At the SCAN level, CaRuFeP2 (space group No. 119) (on the lattice of SrRuFeP2) shows a D(E) averaged from about 0.2 eV below to about 0.2 eV above E_F of 0.461 states/eV per atom. According to PBEsol, InYPo2 (space group No. 166) has a D(E) averaged from about 0.2 eV below to about 0.2 eV above E_F of 0.130 states/eV per atom, a G_VRH of 20.27 GPa, a VRH-averaged elastic modulus E of 50.50 GPa, an elastic stiffness coefficient c11 of 55.65 GPa, an elastic stiffness coefficient c12 of 14.96 GPa and an elastic stiffness coefficient c13 of 25.03 GPa. At the LAK level, PdPt3GeSi3 (space group No. 160) shows a D(E) averaged from about 0.2 eV below to about 0.2 eV above E_F of 0.163 states/eV per atom. At the r2SCAN level, Fe5CoNi (space group No. 8) (-4.5% biaxial strain in the (100) plane, other dimensions held) shows a D(E) averaged from about 0.2 eV below to about 0.2 eV above E_F of 0.628 states/eV per atom, a spin polarization P close to the Fermi level of -61.26 %, a largest single-site spin moment (m_max) of 2.781 Bohr magnetons, a strain energy E_s of 77.65 meV atom⁻¹ and an average in-plane stress (tensile positive) of -26.53 GPa. At the HSE06 level, ZrTiPd2Cu2Al2 (space group No. 115) (+0.75% uniaxial strain along [001]) shows a D(E) averaged from about 0.2 eV below to about 0.2 eV above E_F of 0.294 states/eV per atom. At the r2SCAN+rVV10 level, SnBiS (space group No. 12) (at 3 GPa) shows a D(E) averaged from about 0.2 eV below to about 0.2 eV above E_F of 0.208 states/eV per atom. According to PBEsol, Sn2Si4GeC (space group No. 6) (at 4.5 GPa) has a D(E) averaged from about 0.2 eV below to about 0.2 eV above E_F of 0.137 states/eV per atom. According to LDA, NiAu2Sn4 (space group R-3m) (on the lattice of PdAu2Sn4) has a D(E) averaged from about 0.2 eV below to about 0.2 eV above E_F of 0.484 states/eV per atom. According to SCAN, TaNbVN3 (space group No. 156) (+1% biaxial strain in the (0001) plane) has a D(E) averaged from about 0.2 eV below to about 0.2 eV above E_F of 0.099 states/eV per atom. According to HSE06, InB4NP4 (space group R3m) (on the lattice of GaB4NP4) has a D(E) averaged from about 0.2 eV below to about 0.2 eV above E_F of 0.187 states/eV per atom. At the PBEsol level, PbTe (lead monotelluride) (space group No. 221) (at 1.5 GPa) shows a D(E) averaged from about 0.2 eV below to about 0.2 eV above E_F of 0.633 states/eV per atom and an avg. Fermi velocity v_F of 7.040 10⁵ m/s. At the optB88-vdW level, Cu2V2Se3S3 (space group No. 6) (+1.5% uniaxial strain along [001]) shows a D(E) averaged from about 0.2 eV below to about 0.2 eV above E_F of 0.592 states/eV per atom. At the rSCAN level, Re3Ir (space group No. 221) (on the lattice of Mn3Ir) shows a D(E) averaged from about 0.2 eV below to about 0.2 eV above E_F of 0.736 states/eV per atom and an avg. Fermi velocity v_F of 5.552 10⁵ m/s. At the PBEsol level, B2 plutonium monosulphide shows a D(E) averaged from about 0.2 eV below to about 0.2 eV above E_F of 1.923 states/eV per atom, an avg. Fermi velocity v_F of 1.125 10⁵ m/s, a spin polarization P close to the Fermi level of 88.52 %, a G_VRH of 51.92 GPa, a VRH-averaged elastic modulus E of 132.5 GPa and an elastic stiffness coefficient c11 of 168.7 GPa. According to r2SCAN, BeAu2SiTe4 (space group No. 121) has a D(E) averaged from about 0.2 eV below to about 0.2 eV above E_F of 0.043 states/eV per atom. According to HSE06, Fe5Al3 (space group Cmmm) (-1.5% uniaxial strain along [001]) (remark: doubtful: the cells may be in different spin or electronic states, so their differences needn't come from the stated change) has a D(E) averaged from about 0.2 eV below to about 0.2 eV above E_F of 0.302 states/eV per atom, a spin polarization P close to the Fermi level of -10.11 % and a largest single-site spin moment (m_max) of 2.927 Bohr magnetons.